DFT results

Crystal & Symmetry & System & Functional & Remark & Result \\
\hline
SrPt2Zn9 & I41/amd & - & DFT (r2SCAN) & - & principal component of the electric field gradient at the platinum site 14.3 ×10²¹ V/m²; asymmetry parameter η of the Pt EFG tensor 0.55 \\
TaRuRhIr & Pmmm & - & DFT (r2SCAN) & - & Ru quadrupolar coupling magnitude 11.2 MHz; maximum ruthenium nuclear quadrupole resonance (NQR) frequency 2.99 MHz; principal component of the electric field gradient at the iridium site -2.65 ×10²¹ V/m²; asymmetry parameter η of the Ir EFG tensor 0.44 \\
LaYCo4P4 & P4/mmm & - & r²SCAN with spin–orbit coupling & - & orbital magnetic moment of cobalt with spins along c 0.028 Bohr magnetons; cobalt orbital moment m_orb for S ∥ a 0.020 Bohr magnetons \\
Y4Ni3Au & Pmm2 & - & DFT (r2SCAN) & - & principal component of the electric field gradient at the gold site 21.0 ×10²¹ V/m²; asymmetry parameter η of the Au EFG tensor 0.83; Au quadrupolar coupling magnitude 278 MHz; maximum gold nuclear quadrupole resonance (NQR) frequency 154 MHz \\
La6WO12 & R-3 & W self-interstitial (W_i) & r²SCAN with HSE06 band edges & further charges may be stable & (6+/5+) transition level above the valence band 2.44 eV; (6+/5+) transition level below the conduction band 2.13 eV; (5+/4+) transition level above the valence band 2.56 eV; (5+/4+) transition level below the conduction band 2.01 eV; (4+/3+) transition level above the valence band 3.18 eV; (4+/3+) transition level below the conduction band 1.39 eV \\
Pnma Pt2Ge3(100) on P63/mmc Be(0001) & - & - & r²SCAN+rVV10 & the work of separation and contact potential missed their lab checks & separation work 2.47 J m-2; contact potential difference Φ(Pt2Ge3) − Φ(Be) -0.84 eV \\
Ba5Bi2O10 & Cc & hole carriers & r²SCAN with spin–orbit coupling & The holes are so heavy that they may hop rather than move in bands, which the calculation assumes & peak τ-scaled power factor σS²/τ at 300 K 1.5 ×10¹⁰ W/(m K² s); peak τ-scaled power factor σS²/τ at 600 K 2.5 ×10¹⁰ W/(m K² s); peak τ-scaled power factor σS²/τ at 900 K 2.9 ×10¹⁰ W/(m K² s) \\
FeRhF6 & P-31c & - & r²SCAN with spin–orbit coupling & - & magnetocrystalline anisotropy constant 0.12 MJ/m³; E_MCA 0.073 meV per magnetic atom; magnetic anisotropy field HK 0.51 T; hardness parameter κ 0.64; theoretical maximum energy product 75 kJ/m³ \\